Computed values

| Compound | Case | Functional | Remark | Result |
|---|---|---|---|---|
| additional copper atom in the amorphous Ta40W35Si25 matrix | initially placed in the largest voids and relaxed, averaged over sites | DFT (r2SCAN) | not checked against measurements; a learned potential made the glass; the glass settled further at some sites | E_sol vs. bulk Cu 0.42 eV |
| solid Ca(C2H12B2N)2(dme) (C2H12B2N has SMILES [BH3-][N+]([BH3-])(C)C) | molecular crystal, space group P-1, 4 formula units per primitive cell | rev-vdW-DF2 | - | mean distance between bonded calcium and oxygen atoms 2.399 angstrom; mean distance between bonded calcium and boron atoms 2.762 angstrom; shortest intermolecular B···H distance 2.69 angstrom; shortest intermolecular d(H···H) 2.11 angstrom; shortest intermolecular O···H distance 2.47 angstrom |